Calculated properties

[DFT-HSE06] cesium barium osmium oxide Cs2BaOs3O12 [R-3m]: calculated band gap = 0.0 eV
[DFT-HSE06] bismuth aluminum selenide BiAlSe2 [R-3m]: calculated band gap = 0.0 eV
[DFT-r2SCAN] Ba2PtSi [P21/m]: calculated band gap = 0.0 eV
[DFT-r2SCAN] La2Co2Ge2N [C2/m]: calculated band gap = 0.0 eV
[DFT-HSE06] NaCaAlSi2O7 [Cmm2]: calculated band gap = 6.5 eV
[DFT-HSE06] sodium manganese oxide Na8Mn4O11 [P1]: calculated band gap = 3.0 eV
[DFT-HSE06] indium molybdenum fluoride InMoF6 [R-3]: calculated band gap = 3.5 eV
[DFT-HSE06] calcium titanium nitride CaTiN2 [Pmmn]: calculated band gap = 1.8 eV
[r2SCAN+rVV10] lithium cerium chloride Li2CeCl6 [P-31c]: calculated band gap = 1.9 eV
[DFT-HSE06] copper indium chromium sulfide CuInCr4S8 [R3m]: calculated band gap = 0.1 eV
[DFT-HSE06] Li2GeMoN4 [I-4]: calculated band gap = 2.8 eV
[DFT-HSE06] C18H36F6N4NiO6S4 [P-1]: calculated band gap = 4.0 eV
[DFT-HSE06] Tl3FeF6 [P21/c]: calculated band gap = 4.0 eV
[DFT-HSE06] YUF6 [Fm-3m]: calculated band gap = 2.2 eV
[DFT-r2SCAN] PtAu2Sn3 intermetallic [R-3c]: calculated band gap = 0.0 eV
[DFT-HSE06] FeCrF6 [R-3]: calculated band gap = 3.9 eV
[DFT-HSE06] cadmium iron oxide Cd6FeO8 [I4/mmm]: calculated band gap = 1.2 eV
[r2SCAN+rVV10] C11H12F2N4O3 [P2_1]: calculated band gap = 3.5 eV
[DFT-HSE06] Pb2HgO2(SO4) [P-1]: calculated band gap = 3.8 eV
[DFT-r2SCAN] Sr4MgGa3 [Pmm2]: calculated band gap = 0.0 eV
[DFT-HSE06] rubidium bismuth chromium chloride RbBiCrCl6 [C2]: calculated band gap = 3.2 eV
[DFT-r2SCAN] cerium ruthenium rhodium phosphide Ce2RuRh3P4 [P-4m2]: calculated band gap = 0.0 eV
[r2SCAN+rVV10] lithium lead titanium chloride Li2PbTiCl8 [P-1]: calculated band gap = 1.7 eV
[DFT-HSE06] cesium silver magnesium bromide Cs3AgMg2Br9 [P-3m1]: calculated band gap = 0.0 eV
[DFT-r2SCAN] HfZr6Zn5 [Immm]: calculated band gap = 0.0 eV
[DFT-HSE06] lead indium protactinium chloride PbIn2PaCl8 [P2/m]: calculated band gap = 3.2 eV
[DFT-HSE06] Hf3N2 [R-3c]: calculated band gap = 0.0 eV
[DFT-HSE06] SrZrTeO6 [P312]: calculated band gap = 4.5 eV
[DFT-HSE06] Y5NS4 [I4/mmm]: calculated band gap = 0.0 eV
[DFT-HSE06] cesium thallium manganese chloride Cs2TlMn2Cl7 [I4/mmm]: calculated band gap = 5.5 eV
[r2SCAN+rVV10] iridium vanadium telluride IrVTe4 [Pmn2_1]: calculated band gap = 0.0 eV
[DFT-HSE06] KMn(PO4)2 [P-1]: calculated band gap = 1.0 eV